{"formula": "an As dangling bond (backed by one As, one Ga and one In) with S in place of the As near the interface of Al2O3 on As-terminated In0.5Ga0.5As(001)", "case": "1.3 Å into the In0.5Ga0.5As from interface 2, the lower As-terminated (001) face of In0.5Ga0.5As against Al2O3", "xc": "HISS", "remark": "one site in one model; shallow levels aren't counted", "charge state with the lowest formation energy at every Fermi level in the In₀.₅Ga₀.₅As gap [e]": 0.00}